DFT results

We ran r2SCAN meta-GGA on the (100) surface of CsGaP in Immm (5.8 Å film) and found that its surface energy per unit area is 0.70 J m-2. When a substitutional phosphorus impurity at the sulfur site (PS) (site 2 of 3) in orthorhombic Pb8S7Se in Cmmm (1 in 14) is calculated with HSE06 hybrid DFT, the substitution energy E_sub is 2.07 eV.